DFT results

| Crystal | Space group | Case | Method | HSE06 lattice thermal conductivity κ_lat in the c direction at 300 K from the phonon Boltzmann equation [W/m-K] |
|---|---|---|---|---|
| Mg3Ge2Te6 | No. 163 | temperature: 300 | HSE | 0.78 |